DFT results

Calculations on a 2D form of PbZrHf2S4Te4 with WC (remark: doubtful: it includes the strain energy of another functional's geometry) yield a ΔE_mix vs. isostructural 2D HfZrS2Te2 and 2D HfPbS2Te2 of -4.991 meV/atom.